TmBi₂Se₄Br in P4/mmm, #123
functional: GGA-PBEsol
D(E) averaged from about 0.2 eV below to about 0.2 eV above E_F: 1.033 states/eV per atom
spin polarization near the Fermi level: -77.70 %
maximum local spin moment: 1.477 μ_B

BaBiAs in P2₁/m, #11
functional: mBEEF
remark: doubtful
D(E) averaged from about 0.2 eV below to about 0.2 eV above E_F: 0.319 states/eV per atom

rhombohedral BaBiO3 in R-3
functional: vdW-DF2
D(E) averaged from about 0.2 eV below to about 0.2 eV above E_F: 0.098 states/eV per atom

FeCo₂PdN in P4/mmm, #123, under +3.38% shear between [110] and [001]
functional: PBEsol+DMFT
largest paramagnetic-state d-shell local moment at long times: 2.501 μ_B
max. instantaneous d moment: 2.752 μ_B